crystal	space group	case	method	remark	result
tungsten disilicide	I4/mmm, #139	Sc dopant on a W site (Sc_W)	r2SCAN	-	Sc Bader charge 1.31 e; Sc site moment, m(Sc) 0 μ_B; trace of the relaxation volume tensor 6.2 Å3; minimum Sc-Si distance 2.62 Å; minimum Sc-W distance 3.21 Å
rutile SnO2	P42/mnm	Cr on Sn's site, charge -1, spin 3/2, about D2h symmetry, nucleus: Cr with 6 O at 2.02 to 2.03 Å, part of the defect and with the most spin	HSE06	not checked against measurements	⁵³Cr quadrupole coupling constant -3.46 MHz; EFG asymmetry parameter η 0.44